Computed values

Within TASK, an O vacancy near the interface of orthorhombic Hf0.5Zr0.5O2(100) on amorphous SiO2 (0.7 Å into the orthorhombic Hf0.5Zr0.5O2 from interface 1, at a site bonded to 1 Hf + 1 Zr) (remark: one site in one model; the same calculation in HSE06 missed its lab check) is found to have a defect charge transition energy (+2/+1) above the valence band edge of orthorhombic Hf0.5Zr0.5O2 of 3.89 eV and a defect charge transition energy (+1/0) above the valence band edge of orthorhombic Hf0.5Zr0.5O2 of 4.46 eV.